Task: estimate the GGA-PBEsol result for ordered Ba0.5Sr0.5NiO3 in Fm-3m, No. 225 (remark: doubtful: the cell and its end members may not have kept one structure).
Answer: excess enthalpy over a mechanical mixture of Pm-3m SrNiO3 and Pm-3m BaNiO3 5.386 meV atom⁻¹